First-principles data

We ran r2SCAN+rVV10 on the SrTa2O6 (001)/CuGaSe2 (110) interface and found that its work of separation is 0.511 J m-2, its shortest interfacial contact distance is 1.93 angstrom and its interface dipole is -0.747 eV. We ran r2SCAN+rVV10 on Na(110) on BaF2(111) (fluorite structure) and found that its equilibrium interfacial distance d0 is 2.47 angstrom.